Simulation summary

an isolated pair of neutral Br and Tl atoms, lowest electronic state found, head-on collision, by centre-of-mass energy by scalar-relativistic ωB97M-V (remark: not checked against measurements) => distance of closest approach (at 300 eV) 0.957 Å, distance of closest approach (at 1000 eV) 0.710 Å, distance of closest approach (at 3000 eV) 0.518 Å
neutral Ti atom interacting with a neutral Fe atom in vacuum, lowest electronic state found, head-on collision, vs. center-of-mass energy by scalar-relativistic ωB97M-V (remark: not checked against measurements) => distance of closest approach (at 1 eV) 1.461 Å, distance of closest approach (at 3 eV) 1.372 Å, distance of closest approach (at 10 eV) 1.239 Å, distance of closest approach (at 30 eV) 1.082 Å, distance of closest approach (at 100 eV) 0.875 Å, distance of closest approach (at 300 eV) 0.688 Å